According to HSE06//r2SCAN+rVV10, the reaction O(surface) + F2(g) → 2 F(surface) + 1/2 O2(g) on bare ZrO₂(001) (monoclinic, rearranged, 11.2 O replaced per nm², 2 F added per O removed) (cell area 1.07 nm²) (remark: not checked against measurements; a rebuilt layer, which a real surface needn't reach) has a mean reaction energy between zero coverage and this coverage of -4.88 eV.
According to r2SCAN+rVV10, the reaction I(g) → I(surface) on initially bare Ge(100), with buckled dimers (p(2×2)), after adsorbing 4.7 I per nm² (1.28 nm² cell) (remark: this method missed its lab check on metals) has a mean reaction energy between zero coverage and this coverage of -2.69 eV.
At the HSE06//r2SCAN+rVV10 level, the reaction O(surface) + F2(g) → 2 F(surface) + 1/2 O2(g) on previously adsorbate-free (110) face of rutile-structure SnO₂ in which 2 fluorine atoms take the place of each of 4.7 oxygen atoms per nm² (cell area 1.29 nm²) (remark: not checked against measurements; sensitive to the slab's thickness) shows a mean reaction energy between zero coverage and this coverage of -4.74 eV.
At the rev-vdW-DF2//r2SCAN+rVV10 level, the reaction F(g) → F(surface) on F adsorbed on clean GaN(101̄0), coverage 8.1 nm⁻² (cell area 0.99 nm²) (remark: not checked against measurements; a rebuilt layer, which a real surface needn't reach) shows a mean reaction energy between zero coverage and this coverage of -4.54 eV.
According to r2SCAN+rVV10, the reaction 1/2 I2(g) → I(surface) on initially clean Si(111)-(2×2) adatom–rest-atom surface after adsorption of 2.6 I atoms per nm² (cell area 1.53 nm²) (remark: this method missed its lab check on metals; a rebuilt layer, which a real surface needn't reach) has a mean reaction energy between zero coverage and this coverage of -2.09 eV and a mean energy change of the reaction on going from 1.3 nm⁻² to this coverage of -2.04 eV.
According to r2SCAN+rVV10, the reaction 1/2 O2(g) → O(surface) on clean Rh(111) surface after uptake of 12.1 O atoms/nm² (cell area 0.75 nm²) (remark: this method missed its lab check; a rebuilt layer, which a real surface needn't reach; r2SCAN+rVV10's magnetism here may be an artefact) has a mean reaction energy between zero coverage and this coverage of -1.76 eV and a mean energy change of the reaction on going from 8.0 nm⁻² to this coverage of -1.28 eV.
According to HSE06//r2SCAN+rVV10, the reaction HBr(g) → Br(surface) + 1/2 H2(g) on initially bare GaAs(110), after adsorbing 1.5 Br per nm² (1.35 nm² cell) (remark: r2SCAN+rVV10 missed its lab check on metals) has a mean reaction energy between zero coverage and this coverage of -0.68 eV.
At the RPBE//r2SCAN+rVV10 level, the reaction F(g) → F(surface) on clean Ru(101̄0) surface after uptake of 13.1 F atoms/nm² (cell area 0.92 nm²) (remark: r2SCAN+rVV10 missed its lab check; r2SCAN+rVV10's magnetism here may be an artefact) shows a mean reaction energy between zero coverage and this coverage of -3.57 eV.
At the HSE06//r2SCAN+rVV10 level, the reaction HCl(g) → HCl(surface, split or whole) on bare SrO-terminated tetragonal SrTiO₃(001) after adsorption of 9.9 HCl per nm² (cell area 1.21 nm²) (remark: not checked against measurements; a rebuilt layer, which a real surface needn't reach) shows a mean reaction energy between zero coverage and this coverage of -1.64 eV and a mean energy change of the reaction on going from 7.4 nm⁻² to this coverage of -1.06 eV.
According to rev-vdW-DF2//r2SCAN+rVV10, the reaction 1/2 S2(g) → S(surface) on pristine CoSi₂(111) slab with Si-Co-Si trilayer termination after S adsorption at 0.9 per nm² (cell area 1.10 nm²) (remark: not checked against measurements) has a mean reaction energy between zero coverage and this coverage of -1.89 eV.
According to r2SCAN+rVV10, the reaction F(g) → F(surface) on clean Ir(100) surface after uptake of 3.4 F atoms/nm² (cell area 1.18 nm²) (remark: this method missed its lab check) has a mean reaction energy between zero coverage and this coverage of -3.93 eV.
At the HSE06//r2SCAN+rVV10 level, the reaction O(surface) + 2 HBr(g) → 2 Br(surface) + H2O(g) on initially adsorbate-free anatase TiO₂(001) with 3.1 × 10¹⁴ O atoms/cm² replaced, 2 Br for each O (cell area 1.28 nm²) (remark: not checked against measurements; a rebuilt layer, which a real surface needn't reach; the starting surface has a lower form) shows a mean energy change of the reaction on going from 1.6 nm⁻² to this coverage of -0.59 eV.